Calculated properties

compound  case  method  remark  log10 of the Ru(0001)/SiO2 uptake rate ratio at 150 °C  log10 of the Ru(0001)/SiO2 uptake rate ratio at 250 °C  log10 of the Ru(0001)/SiO2 uptake rate ratio at 350 °C
bare ruthenium(0001) versus amorphous SiO2, OH coverage 4.1 nm⁻²  initial uptake of HfI4 after the inhibitor butanal (100 Pa; a full layer wherever it stays), precursor partial pressure 10 Pa  transition-state theory on optB88-vdW//r²SCAN+rVV10 (no better than guessing on published processes)  r2SCAN+rVV10 missed its lab check on sticking probabilities; first steps on ideal surfaces, not a film's selectivity; one patch of a glass that a learned potential made; the reference surface relaxed to a lower form; the slab has a lower form; this approach missed its lab check on selectivity; uptake on Ru(0001) is rough  -1.0  -1.9  -2.5